triclinic Co<sub>3</sub>Ta<sub>4</sub>Se<sub>12</sub> (P-1, triclinic), (001) surface plane; r2SCAN+rVV10; surface energy 0.61 J m-2
orthorhombic ordered Mg<sub>0.5</sub>Zn<sub>0.5</sub>S (Pna2<sub>1</sub>, orthorhombic), (320) surface plane; r2SCAN; surface energy 0.57 J m-2
Li2NiSiO4 (Pmn21), (120) surface; r2SCAN; surface energy 0.71 J m-2
monoclinic Mg<sub>3</sub>Au<sub>6</sub>In (P2<sub>1</sub>/m, monoclinic), (10-2) surface plane; PBEsol; surface energy 0.83 J m-2
cubic Hf<sub>3</sub>Zn<sub>3</sub>C (Fd-3m, cubic), (110) surface plane; r2SCAN; surface energy 2.19 J m-2
cubic neodymium hexaboride (Pm-3m, cubic), (110) surface plane; r2SCAN; surface energy 1.84 J m-2
hexagonal Y<sub>3</sub>Mg (P6<sub>3</sub>/mmc, hexagonal), (10-10) surface plane; r2SCAN; surface energy 0.94 J m-2
LuAg2Cd (Fm-3m), (111) surface; r2SCAN; surface energy 1.19 J m-2